## a regular Si-Si bond with added F near the interface of SiO2 on relaxed Si0.5Ge0.5(001), 0.7 Å into the Si0.5Ge0.5 from interface 2
r2SCAN meta-GGA results
remark: one site in one model; a metastable level in HSE06; the same calculation in HSE06 missed its lab check
transition level above valence band of Si0.5Ge0.5 (+1/0): 0.18 eV